DFT results

Within r²SCAN, HfOs₃ (Pm3̄m, cubic) is found to have a magnetization M of 0.00 μB/atom.

rubidium auride (Cmcm, orthorhombic) was studied in r²SCAN, where its magnetization M equals 0.00 μB/atom.

MgNi₂GaH (P4/mmm, tetragonal) was studied in LDA, where its magnetization M equals 0.00 μB/atom.

UPtGe (P6₃mc, hexagonal) was studied in r²SCAN, where its magnetization M equals 0.00 μB/atom.